formula	space group	case	functional	volume [Å³ per atom]
Cs2SrMgBi2	P-4m2	-	PBEsol+D3	41.7
MgZnSi2P4	Cm	-	HSE06	20.1
Ti2CoNi3Al6	I4mm	-	MACE-MPA-0 (machine-learned potential)	13.3
MoN2	P63/mmc	+2.4% [11-20] uniaxial strain	r2SCAN	9.6
Cu2HgSiSSe3	Cm	-	HSE06	21.9
VZrTaO6	P42nm	-	r2SCAN	11.7
CaY2Au3	P4/mmm	-	PBEsol	22.6
TiMoC2	R3m	-	HSE12s	10.0